Calculations on trigonal YScGaN3 (space group P3m1) (-2.25% biaxial strain in (0001), no Poisson relaxation) with DFT (LDA) yield a hole effective mass (harmonic mean over directions) of 0.601 m₀.
With GLLB-SC, we obtain for α-gallium fluoride (remark: doubtful) a hole effective mass (harmonic mean over directions) of 5.492 m₀.
Measurements on unstrained GaP (F-43m) find a hole mass of 0.5 m_e (298 K). With DFT-PBE, we obtain for GaP (gallium phosphide) (-2.25% biaxial strain in (001), no Poisson relaxation) a hole effective mass (harmonic mean over directions) of 0.208 m₀, a strain energy per atom of 12.32 meV per atom and an average in-plane stress (tensile positive) of -4.401 GPa.
As measured, CdS (P63mc) at ambient pressure has a shear modulus of 15 GPa. As measured, CdS (hexagonal, P63mc) at ambient pressure has a Young's modulus of 42 GPa (293 K, polycrystal average from single-crystal data). As measured, CdS (wurtzite, zincblende) at ambient pressure has a hole mass of 0.8 m_e (300 K). With DFT-PBEsol, we obtain for zinc-blende CdS (space group F-43m) (at 8 GPa) a hole effective mass (harmonic mean over directions) of 0.288 m₀, a modulus of rigidity (Hill average) of 10.83 GPa, a modulus of elasticity (Hill average) of 31.32 GPa, an elastic constant C11 of 103.3 GPa and an elastic constant C12 of 93.26 GPa.
With DFT (LDA), we obtain for hexagonal KAs4O6Br (space group P6/mmm) (remark: doubtful) a hole effective mass (harmonic mean over directions) of 0.994 m₀.
Calculations on rhombohedral CdSnO3 (cadmium metastannate) (space group R-3) (lattice parameters set to CdTiO3 values) with DFT-PBEsol (remark: doubtful) yield a hole effective mass (harmonic mean over directions) of 2.086 m₀.
Calculations on rhombohedral AlH3 (alane) (space group R-3c) (at 10 GPa) with revPBE+D3(BJ) yield a hole effective mass (harmonic mean over directions) of 0.736 m₀.
Calculations on cubic strontium fluoride (space group Fm-3m) (biaxially strained by +1.5% in the (110) plane) with DFT-r2SCAN (remark: doubtful) yield a hole effective mass (harmonic mean over directions) of 2.271 m₀.
With rSCAN, we obtain for 2H-copper gallium oxide (space group P6_3/mmc) (remark: doubtful) a hole effective mass (harmonic mean over directions) of 3.481 m₀.
As measured, unstrained B (β-rhombohedral, R-3m) has a hole mass of 1.8 m_e. With PBEsol+D3(BJ), we obtain for alpha-rhombohedral boron (-2.4% biaxial strain in (10-10), no Poisson relaxation) a hole effective mass (harmonic mean over directions) of 0.268 m₀.
Calculations on layered LiCoO2 (space group R-3m) (at 10 GPa) with DFT-PBE (remark: doubtful) yield a hole effective mass (harmonic mean over directions) of 3.293 m₀.
Calculations on NaN3 (space group R-3m) (at 2.5 GPa) with DFT-r2SCAN yield a hole effective mass (harmonic mean over directions) of 1.973 m₀.
With DFT-PBEsol, we obtain for Al2PAs (space group P3m1) (-1.2% biaxial strain in the (11-20) plane) a hole effective mass (harmonic mean over directions) of 0.337 m₀, a strain energy per atom of 3.118 meV per atom and an average in-plane stress (tensile positive) of -1.872 GPa.
Calculations on rhombohedral MgGeN2 (magnesium germanium nitride) (space group R3m) with r2SCAN+rVV10 (remark: doubtful) yield a hole effective mass (harmonic mean over directions) of 0.548 m₀.
With DFT-PBEsol, we obtain for ScAlN2 (space group R3m) (remark: doubtful) a hole effective mass (harmonic mean over directions) of 2.236 m₀.
Calculations on tetragonal GaAl2As2Sb (space group I-4m2) with DFT-PBE yield a hole effective mass (harmonic mean over directions) of 0.137 m₀.